Computed values

Q: What does r2SCAN+rVV10 shifted to the HSE06 gap give for C4H16I4N2O2Pb [No. 14]?
A: The computed onset above band gap is 0.04 eV, the onset of direct absorption at 10 per μm is 3.15 eV, the direct absorption at 589 nm is 0.00 per μm and the efficiency of an ideal solar cell 0.5 μm thick by direct absorption is 10.4 %.

Q: What does r2SCAN give for Ti12In3Bi [Pmmm]?
A: The magnetisation is 0.53 T and the spin polarisation at Fermi level is 31 %.

Task: estimate the r2SCAN+rVV10 result for NaI·2H2O [No. 2].
Answer: field gradient Vzz (Na) -0.81 ×10²¹ V/m², field gradient's asymmetry (Na) 0.23, quadrupole coupling size (Na) 2.04 MHz, highest NQR line (Na) 1.03 MHz, field gradient Vzz (I) 4.06 ×10²¹ V/m² and field gradient's asymmetry (I) 0.63

Q: What does r2SCAN+rVV10 give for C4H3NO3 [P21/c]?
A: The electron mass (at 2° from the normal to the bc plane) is 1.9 m_e, the electron mass (along b) is 4.7 m_e and the electron mass (at 2° from c) is 6.9 m_e.

Q: What does r2SCAN+rVV10 give for Cl5In2Pr [No. 62]?
A: The volume is 27.7 Å³/atom.

Q: What does r2SCAN+U give for Ca2CoHfO6 [No. 14]?
A: The elastic constant (C46) is 4.4 GPa.

Q: What does r2SCAN give for YMg2Cu4 [I4/mmm]?
A: The states at the Fermi level per eV per atom of its element (Y 4d) is 1.20 and the states at the Fermi level per eV per atom of its element (Cu 3d) is 0.085.

Q: What does HSE06 give for AsEuNa3Sb2Sr2 [No. 38]?
A: The computed band gap is 1.46 eV.